Within r²SCAN, Au2B2Ir3 (P6_3/mmc, hexagonal) is found to have a ΔEf of -0.1 eV atom⁻¹.

Within r²SCAN+rVV10, BeTe2Zn (P-4m2, tetragonal) is found to have a ΔEf of -0.5 eV atom⁻¹.

Al3C3Sc (P6_3/mmc, hexagonal) was studied in r²SCAN+rVV10, where its ΔEf equals -0.5 eV atom⁻¹.

Co2FeSi3 (Cmmm, orthorhombic) was studied in r²SCAN, where its ΔEf equals -0.3 eV atom⁻¹.

Within r²SCAN+rVV10, Hg4Li8PbSn3Te16 (P-4m2, tetragonal) (NSP calculation) is found to have a ΔEf of -0.5 eV atom⁻¹.

Cu2N3Ni10Zn4 (I4/mmm, tetragonal) was studied in r²SCAN, where its ΔEf equals -0.1 eV atom⁻¹.

Within r²SCAN+rVV10, La3YS6 (P21/m) is found to have a ΔEf of -2.5 eV atom⁻¹.

C3Hg2Ti4 (P-3m1, trigonal) was studied in r²SCAN, where its ΔEf equals -0.8 eV atom⁻¹.